VZrTa2Ge2 (vanadium zirconium tantalum germanide) (I4mm); HSE06; DOS within ~0.2 eV of E_F 0.312 states/eV per atom
GdSc5TeO12 (P1); MACE-MPA-0 (machine-learned potential); G_VRH 69.95 GPa; modulus of elasticity (Hill average) 181.8 GPa; max. Γ phonon freq. (computed cell) 682.4 cm⁻¹; mixing enthalpy with respect to R-3 Gd6TeO12 and R-3 Sc6TeO12 11.97 meV per atom; Poisson's ratio ν_H in the Hill approximation 0.300; isotropic aggregate V_P 6.979 km/s